| crystal | symmetry | functional | formation energy [eV per atom] |
|---|---|---|---|
| orthorhombic CsNaPbO3 | Cmcm, #63 | DFT-r2SCAN | -1.4 |
| monoclinic TlMn2O4 | C2/c, #15 | r²SCAN+U | -1.6 |
| Ni7IrPt4 | P-3m1 | DFT-r2SCAN | 0.0 |
| CaMg30MnO32 | P4/mmm | r²SCAN+U | -3.0 |
| hexagonal Hf4ZnGaN2 | P-6m2, #187 | DFT-r2SCAN | -1.1 |
| tetragonal LiEuCu2F8 | I422, #97 | r²SCAN+U | -2.8 |
| rhombohedral Co3Ni | R-3m, #166 | DFT-r2SCAN | 0.0 |
| monoclinic CdInSnCl5 | C2/c, #15 | r²SCAN+rVV10 | -1.2 |